Task: estimate the r²SCAN+U result for MnPaGe$_2$O$_8$ (#119).
Answer: spectral reflectance R(λ) at 450 nm 12 %, spectral reflectance R(λ) at 550 nm 10 %, spectral reflectance R(λ) at 633 nm 9 % and spectral reflectance R(λ) at 650 nm 9 %

Q: What does DFT-r2SCAN give for Mo$_2$CrGe (#131)?
A: The spectral reflectance R(λ) at 450 nm is 54 %, the spectral reflectance R(λ) at 550 nm is 59 %, the spectral reflectance R(λ) at 633 nm is 61 % and the spectral reflectance R(λ) at 650 nm is 60 %.

Task: estimate the DFT-r2SCAN result for Zr$_2$TaRu$_5$Si$_2$ (#127).
Answer: spectral reflectance R(λ) at 450 nm 54 %, spectral reflectance R(λ) at 550 nm 52 %, spectral reflectance R(λ) at 633 nm 52 % and spectral reflectance R(λ) at 650 nm 52 %

Q: What does DFT-r2SCAN give for Hf$_4$GeSe$_5$ (#12)?
A: The spectral reflectance R(λ) at 450 nm is 37 %, the spectral reflectance R(λ) at 550 nm is 35 %, the spectral reflectance R(λ) at 633 nm is 37 % and the spectral reflectance R(λ) at 650 nm is 37 %.

Task: estimate the r²SCAN+rVV10 result for Ca$_2$CeN$_2$ (#166).
Answer: spectral reflectance R(λ) at 450 nm 26 %, spectral reflectance R(λ) at 550 nm 23 %, spectral reflectance R(λ) at 633 nm 19 % and spectral reflectance R(λ) at 650 nm 18 %

Q: What does DFT-r2SCAN give for Y2PdSe (Cmcm)?
A: The spectral reflectance R(λ) at 450 nm is 29 %, the spectral reflectance R(λ) at 550 nm is 41 %, the spectral reflectance R(λ) at 633 nm is 42 % and the spectral reflectance R(λ) at 650 nm is 43 %.

Task: estimate the DFT-r2SCAN result for V7Ga3H2 (Cmmm).
Answer: spectral reflectance R(λ) at 450 nm 55 %, spectral reflectance R(λ) at 550 nm 56 %, spectral reflectance R(λ) at 633 nm 59 % and spectral reflectance R(λ) at 650 nm 60 %

Task: estimate the DFT-r2SCAN result for La$_4$AgIn$_{12}$ (#229).
Answer: spectral reflectance R(λ) at 450 nm 63 %, spectral reflectance R(λ) at 550 nm 69 %, spectral reflectance R(λ) at 633 nm 72 % and spectral reflectance R(λ) at 650 nm 72 %

Task: estimate the DFT-r2SCAN result for CoPt$_7$ (#225).
Answer: spectral reflectance R(λ) at 450 nm 69 %, spectral reflectance R(λ) at 550 nm 73 %, spectral reflectance R(λ) at 633 nm 75 % and spectral reflectance R(λ) at 650 nm 76 %

Task: estimate the DFT-r2SCAN result for Sc2CuAl (Amm2).
Answer: spectral reflectance R(λ) at 450 nm 39 %, spectral reflectance R(λ) at 550 nm 50 %, spectral reflectance R(λ) at 633 nm 58 % and spectral reflectance R(λ) at 650 nm 59 %

Q: What does DFT-r2SCAN give for TbSnGe (#63)?
A: The spectral reflectance R(λ) at 450 nm is 47 %, the spectral reflectance R(λ) at 550 nm is 50 %, the spectral reflectance R(λ) at 633 nm is 55 % and the spectral reflectance R(λ) at 650 nm is 55 %.

Task: estimate the DFT-r2SCAN result for Ca$_2$Rh$_2$Ge (#43).
Answer: spectral reflectance R(λ) at 450 nm 46 %, spectral reflectance R(λ) at 550 nm 47 %, spectral reflectance R(λ) at 633 nm 51 % and spectral reflectance R(λ) at 650 nm 52 %